Mo₂TaB₂ in #127, +2.4% biaxial strain in the (001) plane by LDA → density of states within about 0.2 eV of the Fermi energy 0.571 states/eV per atom
Sn₂C₃ in #74 by MS-PBEl (remark: doubtful: the k-mesh, or the interpolation on it, may be too coarse) → density of states within about 0.2 eV of the Fermi energy 0.327 states/eV per atom
Rh₄MnZr₅ in #123 by r²SCAN (remark: doubtful) → density of states within about 0.2 eV of the Fermi energy 0.727 states/eV per atom
Pd3Al in Pm-3m by optB88-vdW → density of states within about 0.2 eV of the Fermi energy 0.792 states/eV per atom, average Fermi velocity 3.511 10⁵ m/s